{"compound": "bare Ru(0001) surface", "system": "reaction HfCp2Me2 → C12H15Hf* + H* (by C-H scission; HfCp2Me2 = bis(cyclopentadienyl)dimethylhafnium) at a full inhibitor layer of pyridine (bound by pyridine → pyridine*; 2.5 per nm²), 1.57 nm² cell", "method": "optB88-vdW//r2SCAN+rVV10", "remark": "not checked against measurements; the inhibitors move aside, over an unknown barrier", "transition-state energy relative to the separated reactants [eV]": 1.05, "Ea from the adsorbed state [eV]": 1.95, "ΔETS, inhibited minus uninhibited surface, each at its best site [eV]": 2.02, "ΔEr for forming the adsorbed products from the non-interacting reactants [eV]": 0.05}
{"compound": "amorphous HfO2 surface bearing 6.7 OH groups per nm²", "system": "reaction [C6H5S]* + HfCp(NMe2)3 → NMe2* + [C6H5S]Hf(C5H5)(NMe2)2 (HfCp(NMe2)3 = (cyclopentadienyl)tris(dimethylamido)hafnium) at a full inhibitor layer of benzenethiol (bound by PhSH + OH* → C6H5S* + H2O; 4.2 per nm²), less one molecule per cell,, 1.19 nm² cell", "method": "optB88-vdW//r2SCAN+rVV10", "remark": "not checked against measurements; from a constrained structure, not a true saddle; one patch of a glass that a learned potential made", "transition-state energy relative to the separated reactants [eV]": 0.47, "Ea from the adsorbed state [eV]": 1.64}
{"compound": "amorphous Si3N4 with 4.3 NH2 and 4.3 NH per nm²", "system": "reaction [C6H5S]* + Mo(CO)6 → [C6H5S]Mo(CO)5* + CO at a full inhibitor layer of benzenethiol (bound by PhSH + NH2* → C6H5S* + NH3; 3.4 per nm²), less one molecule per cell,, 1.16 nm² cell", "method": "ωB97M-V//r2SCAN+rVV10", "remark": "not checked against measurements; from a constrained structure, not a true saddle; its edge-sharing tetrahedra may be unusually reactive; one patch of a glass that a learned potential made; the slab has a lower form", "transition-state energy relative to the separated reactants [eV]": 1.74, "Ea from the adsorbed state [eV]": 2.26}
{"compound": "amorphous SiO2 with 4.1 OH per nm²", "system": "reaction O-H* + Mo(NtBu)2(NMe2)2 → O-Mo(NtBu)2(NMe2)* + HNMe2 (Mo(NtBu)2(NMe2)2 = bis(tert-butylimido)bis(dimethylamido)molybdenum) at a full inhibitor layer of trimethoxy(propyl)silane (bound by Si(nPr)(OMe)3 + H* → SiC5H13O2* + CH4O; 2.8 per nm²), 1.45 nm² cell", "method": "HSE06-D3(BJ)//r2SCAN+rVV10", "remark": "not checked against measurements; from a constrained structure, not a true saddle; one patch of a glass that a learned potential made; the slab has a lower form", "transition-state energy relative to the separated reactants [eV]": 4.66, "Ea from the adsorbed state [eV]": 5.46}
{"compound": "bare Pt(111) surface", "system": "reaction Ru(tmm)(CO)3 → C7H5O3Ru* + H* (by C-H scission; Ru(tmm)(CO)3 = tricarbonyl(trimethylenemethane)ruthenium) at a full inhibitor layer of ethanol (bound by EtOH → C2H5O* + ½ H2; 4.2 per nm²), less one molecule per cell,, 1.67 nm² cell", "method": "rev-vdW-DF2//r2SCAN+rVV10", "remark": "not checked against measurements", "transition-state energy relative to the separated reactants [eV]": 0.73, "Ea from the adsorbed state [eV]": 1.29, "ΔETS, inhibited minus uninhibited surface, each at its best site [eV]": 3.05, "ΔEr for forming the adsorbed products from the non-interacting reactants [eV]": 0.29}
{"compound": "amorphous Ta2O5 with 4.7 OH per nm²", "system": "reaction O-[C3H9Si]* + HfCl4 → O-HfCl3* + [C3H9Si]Cl at a full inhibitor layer of (dimethylamino)trimethylsilane (bound by SiMe3(NMe2) + H* → SiC3H9* + C2H7N; 3.9 per nm²), less one molecule per cell,, 1.27 nm² cell", "method": "rev-vdW-DF2//r2SCAN+rVV10", "remark": "not checked against measurements; one patch of a glass that a learned potential made; the slab has a lower form", "transition-state energy relative to the separated reactants [eV]": 1.38, "Ea from the adsorbed state [eV]": 1.97, "ΔEr for forming the adsorbed products from the non-interacting reactants [eV]": 0.54, "reaction energy between isolated reactants and isolated products [eV]": 0.01}
{"compound": "amorphous TiO2 surface bearing 4.1 OH groups per nm²", "system": "reaction O-H* + MoCl5 → O-MoCl4* + HCl at a full inhibitor layer of 3-hexyne (bound by hexyne + H* → C6H11*; 2.7 per nm²), less one molecule per cell,, 1.46 nm² cell", "method": "rev-vdW-DF2//r2SCAN+rVV10", "remark": "not checked against measurements; an unconfirmed saddle; its electronic state is in doubt; one patch of a glass that a learned potential made", "transition-state energy relative to the separated reactants [eV]": -0.08, "Ea from the adsorbed state [eV]": 1.08, "ΔETS, inhibited minus uninhibited surface, each at its best site [eV]": 0.63}
{"compound": "bare Mo(110) surface", "system": "reaction [CHO2]* + MoCl5 → Cl* + [CHO2]MoCl4* at a full inhibitor layer of HCOOH (bound by HCOOH → CHO2* + ½ H2; 7.2 per nm²), 1.54 nm² cell", "method": "r2SCAN+rVV10", "remark": "not checked against measurements; from a constrained structure, not a true saddle; the constraint may raise the top", "transition-state energy relative to the separated reactants [eV]": -0.85}
{"compound": "bare Cu(111) surface", "system": "reaction RuCp2 → C10H9Ru* + H* (by C-H scission; RuCp2 = bis(cyclopentadienyl)ruthenium) at a full inhibitor layer of butylphosphonic acid (bound by BuPO3H2 → PC4H10O3* + ½ H2; 5.4 per nm²), less one molecule per cell,, 1.48 nm² cell", "method": "optB88-vdW//r2SCAN+rVV10", "remark": "not checked against measurements; a higher saddle may lie on the way; an unconfirmed saddle; the inhibitors move aside, over an unknown barrier; the reference layer relaxed to a lower form", "transition-state energy relative to the separated reactants [eV]": 3.40, "Ea from the adsorbed state [eV]": 4.03, "ΔETS, inhibited minus uninhibited surface, each at its best site [eV]": 3.00}
{"compound": "clean GaN(10-10) surface with one substitutional scandium atom at the nearest like top-layer site not directly bonded to the reacting site", "system": "reaction NH3(g) → NH2* + H* (dissociative adsorption; NH2 goes to the Ga atom and H to the N atom) at two bonded surface atoms (bare Ga and bare N), 1.32 nm² cell", "method": "HSE06-D3(BJ)//r2SCAN+rVV10", "remark": "r2SCAN+rVV10 missed its lab check on barriers", "transition-state energy relative to the separated reactants [eV]": -0.68, "reverse activation barrier Ea(rev) [eV]": 2.19}
{"compound": "glassy Si2N2O", "system": "reaction Si-O + H2O → Si-OH + H-O of one molecule with one Si-O bond, lowest found in a search over such bonds", "method": "PBE0-D3(BJ) on r2SCAN+rVV10 geometries", "remark": "barely checked against measurements; a learned potential made the glass; probably about 0.2 eV too low, to judge by coupled cluster on molecules; the attacked bond doesn't fully break", "reaction barrier measured from the free molecule and the empty glass [eV]": -0.04}
{"compound": "amorphous SiOCN with 11 at.% H (Si40O40N18C10H14 model)", "system": "reaction Si-N + HF → Si-F + H-N of one molecule with one Si-N bond, at one 1.73 Å bond picked for a low transition state, with the attacked Si bonded to 2 O, 1 N and 1 C, and the leaving N to 3 Si at angles of 107° and 135° to the bond", "method": "r2SCAN on r2SCAN+rVV10 geometries", "remark": "barely checked against measurements; the glass is a bond-switching model; probably about 0.2 eV too low, to judge by coupled cluster on molecules; the highest of 2 saddles; the attacked bond doesn't fully break", "reaction barrier measured from the free molecule and the empty glass [eV]": 0.18, "barrier height from the molecule's lowest-energy configuration adjacent to the bond [eV]": 0.67}
{"compound": "bare W(110) surface", "system": "reaction MoCl5 → MoCl4* + Cl* at a full inhibitor layer of bis(dimethylamino)dimethylsilane (bound by SiMe2(NMe2)2 → SiC4H12N* + C2H6N*; 1.3 per nm²), 1.48 nm² cell", "method": "rev-vdW-DF2//r2SCAN+rVV10", "remark": "not checked against measurements; an unconfirmed saddle; the inhibitors move aside, over an unknown barrier", "transition-state energy relative to the separated reactants [eV]": -3.54, "ΔETS, inhibited minus uninhibited surface, each at its best site [eV]": 2.60}
{"compound": "amorphous InGaZnO4 surface bearing 6.9 OH groups per nm²", "system": "reaction HfCl4 → HfCl3* + Cl* at a full inhibitor layer of butanethiol (bound by BuSH + OH* → C4H9S* + H2O; 5.2 per nm²), less one molecule per cell,, 1.16 nm² cell", "method": "r2SCAN+rVV10", "remark": "not checked against measurements; from a constrained structure, not a true saddle; one patch of a glass that a learned potential made; the slab has a lower form; the top may be a constrained point on the way into the layer", "transition-state energy relative to the separated reactants [eV]": -0.40, "ΔETS, inhibited minus uninhibited surface, each at its best site [eV]": 1.45}
{"compound": "glassy Hf2Si2O5N2", "system": "reaction Si-O + H2O → Si-OH + H-O of one molecule with one Si-O bond, at one 1.62 Å bond picked for a low transition state and for a low product, with the attacked Si bonded to 3 O and 1 N, and the leaving O to 2 Si at an angle of 132° to the bond", "method": "r2SCAN on r2SCAN+rVV10 geometries", "remark": "barely checked against measurements; a learned potential made the glass; other bonds change too; probably about 0.2 eV too low, to judge by coupled cluster on molecules; the search is unsure in glasses with a metal; includes a lasting rearrangement of the glass", "reaction barrier measured from the free molecule and the empty glass [eV]": 0.48}
{"compound": "bare TiN(100)", "system": "reaction Mo(PhEt)2 → C16H19Mo* + H* (by C-H scission, on the surface's metal atoms; Mo(PhEt)2 = bis(ethylbenzene)molybdenum) at a full inhibitor layer of trimethoxy(propyl)silane (bound by Si(nPr)(OMe)3 → SiC5H13O2* + CH3O*; 1.7 per nm²), 1.78 nm² cell", "method": "r2SCAN+rVV10", "remark": "not checked against measurements; an unconfirmed saddle", "transition-state energy relative to the separated reactants [eV]": 1.57, "Ea from the adsorbed state [eV]": 2.20, "ΔETS, inhibited minus uninhibited surface, each at its best site [eV]": 1.64}
{"compound": "amorphous Al2O3 surface bearing 7.2 OH groups per nm²", "system": "reaction Mo(cht)(CO)3 → Mo(cht)(CO)2* + CO (Mo(cht)(CO)3 = tricarbonyl(cycloheptatriene)molybdenum) at a full inhibitor layer of butylphosphonic acid (bound by BuPO3H2 + OH* → PC4H10O3* + H2O; 5.4 per nm²), 1.11 nm² cell", "method": "r2SCAN+rVV10", "remark": "not checked against measurements; from a constrained structure, not a true saddle; one patch of a glass that a learned potential made; the reference layer relaxed to a lower form; the slab has a lower form", "transition-state energy relative to the separated reactants [eV]": 12.71, "Ea from the adsorbed state [eV]": 13.48, "ΔETS, inhibited minus uninhibited surface, each at its best site [eV]": 12.51}
{"compound": "hydrogenated amorphous silicon nitride (SiN:H) with 20% H (modelled as Si44N62H26)", "system": "reaction Si-H + H2O → Si-OH + H2 of one molecule with one Si-H bond, at one 1.48 Å bond picked for a low product, with the attacked Si bonded to 1 H and 3 N, and the leaving H to 1 Si", "method": "r2SCAN+rVV10", "remark": "barely checked against measurements; the glass is a bond-switching model; probably about 0.2 eV too low, to judge by coupled cluster on molecules", "reaction barrier measured from the free molecule and the empty glass [eV]": 1.21, "barrier height from the molecule's lowest-energy configuration adjacent to the bond [eV]": 1.91}
{"compound": "glassy MgAl2O4", "system": "reaction Al-O + H2O → Al-OH + H-O of one molecule with one Al-O bond, lowest found in a search over such bonds", "method": "PBE0-D3(BJ) on r2SCAN+rVV10 geometries", "remark": "barely checked against measurements; a learned potential made the glass; probably about 0.2 eV too low, to judge by coupled cluster on molecules; the search is unsure in glasses with a metal; the molecule may have easier ways to react", "reaction barrier measured from the free molecule and the empty glass [eV]": -0.08}
{"compound": "monoclinic ZrO2(-111), hydroxylated (4.5 bridging OH per nm²)", "system": "reaction [C2H5O]* + Ru(EtCp)2 → EtCp* + [C2H5O]Ru(EtCp) (Ru(EtCp)2 = bis(ethylcyclopentadienyl)ruthenium) at a full inhibitor layer of ethanol (bound by EtOH + OH* → C2H5O* + H2O; 4.5 per nm²), less one molecule per cell,, 1.33 nm² cell", "method": "ωB97M-V//r2SCAN+rVV10", "remark": "not checked against measurements; a higher saddle may lie on the way; from a constrained structure, not a true saddle; the constraint may raise the top", "transition-state energy relative to the separated reactants [eV]": 3.30, "Ea from the adsorbed state [eV]": 4.36}
{"compound": "glassy GeO2", "system": "reaction Ge-O + HF → Ge-F + H-O of one molecule with one Ge-O bond, at one 1.73 Å bond picked for a low transition state, with the attacked Ge bonded to 4 O, and the leaving O to 2 Ge at an angle of 130° to the bond", "method": "rev-vdW-DF2 on r2SCAN+rVV10 geometries", "remark": "barely checked against measurements; a learned potential made the glass; other bonds change too; probably about 0.2 eV too low, to judge by coupled cluster on molecules; the attacked bond doesn't fully break", "reaction barrier measured from the free molecule and the empty glass [eV]": -0.12, "barrier height from the molecule's lowest-energy configuration adjacent to the bond [eV]": 0.38}
{"compound": "disordered RuO2 adlayer on Ru(0001) with surface OH coverage of 3.8 per nm² (model of native RuOx on Ru)", "system": "reaction pyridine → C5H5N* (in which its C bonds to the surface's O), 1.57 nm² cell", "method": "r2SCAN+rVV10", "remark": "this method missed its lab check on barriers; a higher saddle may lie on the way; one patch of a glass that a learned potential made", "transition-state energy relative to the separated reactants [eV]": 0.51}
{"compound": "Si32P4O74 model of phosphosilicate glass with one phosphorus atom per eight silicon atoms", "system": "reaction P-O + NH3 → P-NH2 + H-O of one molecule with one P-O bond, lowest found in a search over such bonds", "method": "PBE0-D3(BJ) on r2SCAN+rVV10 geometries", "remark": "barely checked against measurements; the glass is a bond-switching model; probably about 0.2 eV too low, to judge by coupled cluster on molecules; a higher saddle may lie on the way", "reaction barrier measured from the free molecule and the empty glass [eV]": 1.11}
{"compound": "bare Co(0001)", "system": "reaction HfCl4 → HfCl3* + Cl* at a full inhibitor layer of ethanol (bound by EtOH → C2H5O* + ½ H2; 5.4 per nm²), less one molecule per cell,, 1.47 nm² cell", "method": "optB88-vdW//r2SCAN+rVV10", "remark": "not checked against measurements; the inhibitors move aside, over an unknown barrier; the reference layer relaxed to a lower form; the top may be a constrained point on the way into the layer", "transition-state energy relative to the separated reactants [eV]": 0.03, "ΔETS, inhibited minus uninhibited surface, each at its best site [eV]": 1.78}
{"compound": "AlN(0001) with 3/4 ML NH2 and 1/4 ML NH3 on the top-layer Al atoms", "system": "reaction Ru(PhEt)(Et-chd) → Ru(PhEt)* + Et-chd (Ru(PhEt)(Et-chd) = (1-ethyl-1,4-cyclohexadiene)(ethylbenzene)ruthenium), 1.00 nm² cell", "method": "rev-vdW-DF2//r2SCAN+rVV10", "remark": "r2SCAN+rVV10 missed its lab check on barriers; a lower path may exist; from a constrained structure, not a true saddle; the polar slab has an unscreened field", "transition-state energy relative to the separated reactants [eV]": 1.36}
{"compound": "bare TiSi2 (C54) (001)", "system": "reaction MoO2Cl2 → MoO2Cl* + Cl* at a full inhibitor layer of pyridine (bound by pyridine → C5H4N* + H*; 3.8 per nm²), less one molecule per cell,, 1.57 nm² cell", "method": "r2SCAN+rVV10", "remark": "not checked against measurements; from a constrained structure, not a true saddle; the slab has a lower form", "transition-state energy relative to the separated reactants [eV]": -4.78}
{"compound": "native copper oxide modeled as Cu2O(100) with 5.6 bridging OH nm⁻²", "system": "reaction O-H* + HfCl4 → O-HfCl3* + HCl at a full inhibitor layer of ethanol (bound by EtOH + OH* → C2H5O* + H2O; 5.6 per nm²), less one molecule per cell,, 1.43 nm² cell", "method": "HSE06-D3(BJ)//r2SCAN+rVV10", "remark": "not checked against measurements", "transition-state energy relative to the separated reactants [eV]": -0.21, "Ea from the adsorbed state [eV]": 0.89, "ΔETS, inhibited minus uninhibited surface, each at its best site [eV]": 0.72, "ΔEr for forming the adsorbed products from the non-interacting reactants [eV]": -0.60, "reaction energy between isolated reactants and isolated products [eV]": -0.37}